{"compound": "Ag2IrF7", "space_group": "C2/c, monoclinic", "method": "r2SCAN", "number of 4d electrons per silver atom in filled states": 9.9, "mean energy of the filled silver 4d states measured from the valence band edge [eV]": -1.00, "number of 5d electrons per iridium atom in filled states": 6.2, "mean energy of the filled iridium 5d states measured from the valence band edge [eV]": -4.03, "number of 2p electrons per fluorine atom in filled states": 5.5, "mean energy of the filled fluorine 2p states measured from the valence band edge [eV]": -4.40}
{"compound": "Ca2Ag3Al", "space_group": "P63/mmc, hexagonal", "method": "r2SCAN", "R(450 nm) [%]": 63, "R(550 nm) [%]": 70, "R(633 nm) [%]": 71, "R(650 nm) [%]": 68}
{"compound": "NaCu2SbCl6", "space_group": "R-3", "method": "r2SCAN+rVV10", "number of 3d electrons per copper atom in filled states": 9.8, "mean energy of the filled copper 3d states measured from the valence band edge [eV]": -0.65, "number of 5s electrons per antimony atom in filled states": 2.0, "mean energy of the filled antimony 5s states measured from the valence band edge [eV]": -8.31, "number of 5p electrons per antimony atom in filled states": 1.9, "number of 3p electrons per chlorine atom in filled states": 5.5}
{"compound": "SrMn2As2", "space_group": "I4/mmm", "method": "r2SCAN", "average on-site plus induced spin moment μ_s per Mn [μB]": 4.41}